Simulation summary

Within r2SCAN+rVV10, the reaction 1/2 S2(g) → S(surface) on Ni(100) + 12.5 S/nm² (adsorbed on the bare surface) (in-plane supercell area: 0.96 nm2) (remark: this method missed its lab check; a rebuilt layer, which a real surface needn't reach; this coverage is unstable against its neighbours, or a lower structure was missed) is found to have a mean reaction energy between zero coverage and this coverage of -2.54 eV and a coverage-averaged reaction energy, 8.3 nm⁻² → this coverage of -1.00 eV.